crystal; space group; case; theory; remark; result
Cd5SnS5Te; P3m1; fixed Pb5SnS5Te cell; PBEsol; without LO-TO splitting; top zone-centre optical mode 269 cm⁻¹
MnSbO2I; P21/m; fixed CdSbO2I cell; mTASK; -; highest spin magnetic moment among all atomic sites 4.680 μB
In2Al4N3P3; P3m1; -; r²SCAN; -; formation enthalpy -0.54 eV per atom
Li2CrOBr5; Cm; -; PET-OMat-S (machine-learned potential); without LO-TO splitting; top zone-centre optical mode 902 cm⁻¹